Compound & Symmetry & System & Functional & Remark & Result \\
\hline
monoclinic gallium oxide & - & Zn_Ga–Si_Ga, charge +1, spin 1/2, on the Ga site with 4 O at a mean 1.84 Å and the Ga site with 4 O at a mean 1.84 Å, about C1 symmetry, nucleus: Ga with 6 O at 1.93 to 2.07 Å, 2.03 Å from the atom with the most spin & DD-PBE0 on HSE06 geometries & the isotropic part lacks core polarization & A_iso(⁶⁹Ga) -48.7 MHz; b(⁶⁹Ga) (axial hf term, A∥ = a + 2b) -0.18 MHz \\
perovskite SrHfO3:C (1 C_Hf per 8 f.u.) & - & fully relaxed, space group P1 & r2SCAN+rVV10 & not checked against measurements & largest deviation of O from its ideal lattice site 0.73 Å \\
amorphous indium gallium oxide with an atomic In:Ga ratio of 1:5 & - & Ga atom (bonded to 4 O at 1.82 to 1.96 Å), pristine structure from quench run 6 & LAK on r2SCAN geometries & such values missed their lab check; a learned potential made the glass & C_Q(⁷¹Ga) -19.3 MHz \\
transition state for the gas-phase protolysis reaction SiHClI2 + HI → SiHI3 + HCl & - & via the spin-singlet route & ωB97X-D3(BJ) & - & r(H–Cl) for the bond being formed 1.38 Å; Mayer bond order (MBO) of the H–Cl bond being formed 0.71 \\
(101)-oriented α-cristobalite SiO2 with a single-silanol surface concentration of 4.9 × 10¹⁴ cm⁻² & - & surface O atom (bonded to Si, and to Zr of the adsorbate; 0.3 Å below the adsorbate-free surface's top heavy atom) beside the adsorbed product of the step O-Zr(NEtMe)3* + NH3 → O-Zr(NH2)(NEtMe)2* + HNEtMe (earlier: Zr(NEtMe)4 binds at O-H and loses NEtMe as HNEtMe), 0.61 nm⁻² coverage & PBEsol ΔSCF on r2SCAN+rVV10 geometries & its lab check passed, but had no case like this; the product may have lower forms & O 1s BE (vs. E_vac of the adsorbate-free surface, one-point calibration to experiment) 536.27 eV; O 1s binding energy shift relative to the substrate peak -1.67 eV \\
β-silicon nitride & P6_3/m, no. 176 & Re_Si, charge 0, spin 1/2, about Cs symmetry, nucleus: Si with 4 N at 1.71 to 1.75 Å, 2.98 Å from the atom with the most spin, mean of 2 alike & DD-PBE0 on HSE06 geometries & the isotropic part lacks core polarization & A_iso(²⁹Si) -1.54 MHz; ²⁹Si anisotropic HFCC A_aniso (A∥ = A_iso + 2A_aniso) -0.97 MHz \\
HfF4 (100) surface & - & ligand transfer F* + SiCl2(CH3)2 → Cl* + SiFCl(CH3)2, which hands Cl to a top Hf atom (originally bonded to 6 F), surface unit cell of 1.52 nm² & RPBE//r2SCAN+rVV10 & not checked against measurements & energy of the lowest-energy bound state located relative to the separated reactants 0.07 eV; reaction energy from the strongest-bound state located to the separated products -0.13 eV \\
oxygen interstitial defect in amorphous In-Ga-Zn oxide of metal composition In:Ga:Zn = 2:3:1 & - & where the defect of charge 0 is a peroxide species, first O coordinated to Ga at 2.09 Å and In at 2.26 and 2.42 Å, second to In at 2.18 and 2.28 Å & HSE06 (relaxed in HSE06) & a learned potential made the glass; not checked against measurements, and a related check on crystals missed; one site in one model; includes a lasting rearrangement of the glass; a lower form of another sort isn't counted & (0/1-) charge transition level below the CBM 0.77 eV; (1-/2-) charge transition level below the CBM 1.75 eV; (0/1-) charge transition level above the VBM 2.13 eV; (1-/2-) charge transition level above the VBM 1.15 eV \\